Computed values

[r2SCAN+rVV10] monoclinic Cs₂Ag₂ThSe₄ (C2/m): formation energy relative to the convex hull = 0.0 meV per atom, energy of cohesion = 4.12 eV atom⁻¹, crystallographic density Dx = 6.25 g/cc, formation energy with SOC = -1.330 eV atom⁻¹
[r²SCAN] rhombohedral Na₂TlIn₆ (R3̄m): width of the photon-energy range with hyperbolic dispersion = 0.00 eV, interband ε2 averaged over 800–2500 nm = 62
[r2SCAN+rVV10 shifted to the HSE06 gap] orthorhombic La₃SbSe₆ (Cmc2₁): a-axis refractive index at 589 nm = 3.10, RI at 589 nm (along b) = 3.33, index of refraction along c at a wavelength of 589 nm = 4.01
[r²SCAN] ZnSbF5 (C2/c): computed min. direct gap (incl. SOC) = 4.77 eV
[r2SCAN+rVV10 shifted to the HSE06 gap] monoclinic Tl₃Er₂YSe₆ (C2/m): a-axis refractive index at 589 nm = 2.93, RI at 589 nm (along b) = 2.93, refractive index at 589 nm normal to the ab plane = 3.07
[r2SCAN+U+rVV10] monoclinic CsCo₂Cl₇ (P2₁/m): formation enthalpy = -1.05 eV atom⁻¹
[r²SCAN] ScRuRhSi2 (I-4m2): Ru NQCC (absolute value) = 28.9 MHz, highest nuclear quadrupole resonance frequency of ruthenium = 8.66 MHz, main component Vzz of the EFG tensor at Rh = 4.49 ×10²¹ V/m², EFG asymmetry parameter η at the Rh site = 0.00, main component Vzz of the EFG tensor at Si = -0.98 ×10²¹ V/m², EFG asymmetry parameter η at the Si site = 0.19
[r²SCAN] TbNiSi2 (Cmcm): unscreened free-electron (Drude) plasma energy = 4.82 eV, smallest principal value of unscreened ħω_p = 3.91 eV, position of the lowest plasmon resonance = 17.10 eV, solar absorptance of an opaque sample = 46 %, visible light transmission (VLT) through a 10 nm film = 27 %, width of the photon-energy range with hyperbolic dispersion = 0.00 eV
[r2SCAN+rVV10] monoclinic Tl₂TiCl₄F₂ (C2/m): conduction-band effective mass = 2.70 mₑ
[r²SCAN] tetragonal Zr₅MoZn₄ (P4/mmm): C11 = 172 GPa, C12 = 97.5 GPa, C13 = 94.1 GPa, C33 = 148 GPa, C44 = 51.7 GPa, C66 = 68.7 GPa
[r²SCAN] monoclinic ScAg₂Zn₂ (Cm): electronic DOS at the Fermi energy = 0.29 per eV per atom
[HSE06] C13H24N2O (P2/c): computed band-gap energy = 6.17 eV